DFT (LDA) gives Heusler TiFe2Sn (Fm-3m) (+3.38% shear strain between [001] and [110]) an energy relative to the unstrained cell of 5.506 meV/atom and a shear stress of 4.062 GPa.
DFT-PBEsol gives Pb6SeTe5 (P2/m) (+4.5% shear strain between [100] and [001]) an energy relative to the unstrained cell of 9.685 meV/atom and a shear stress of 2.167 GPa.
DFT-PBE predicts that LiCuAg6O4 (C2, No. 5) ((010) biaxial strain, ε = +2%) has an energy relative to the unstrained cell of 2.635 meV/atom and a mean in-plane stress, positive in tension of 1.482 GPa.
Tersoff (force field) predicts that GeSi3 (P-4m2, No. 115) ((100) biaxial strain, ε = -1.5%) has an energy relative to the unstrained cell of 5.780 meV/atom and a mean in-plane stress, positive in tension of -3.055 GPa.
DFT-PBE predicts that MgHgS2 (P-4m2, No. 115) ((001) biaxial strain, ε = -1.2%) has an energy relative to the unstrained cell of 1.228 meV/atom and a mean in-plane stress, positive in tension of -0.589 GPa.
CHGNet 0.3.0 (machine-learned potential) predicts that naquite (iron monosilicide) (uniaxial strain ∥ [001]: +2.4%, transverse dimensions constant) has an energy relative to the unstrained cell of 2.211 meV/atom and a uniaxial stress, positive in tension of 2.807 GPa.
EAM (force field) predicts that AlCu (P-6m2, No. 187) (-1% strain applied along the [1-100] axis) has an energy relative to the unstrained cell of 0.528 meV/atom and a uniaxial stress, positive in tension of -1.307 GPa.
MACE-MPA-0 (machine-learned potential) predicts that an isolated sheet of SnPt2SSe5 (in-plane uniaxial ε = +0.5%, ⊥ shortest lattice translation) has an energy relative to the unstrained cell of 0.195 meV/atom and a uniaxial stress, positive in tension of 0.312 N/m.